Calculated properties

## ordered Si₁.₅Ge₀.₅C (Imm2), N_{C}, 25% N
DFT-PBEsol results
lattice constant a: 3.028 Å
lattice constant b: 10.90 Å
lattice constant c: 4.723 Å
mean distance from the doped site to its 4 nearest neighbours: 1.978 Å
change in volume per atom: -0.327 %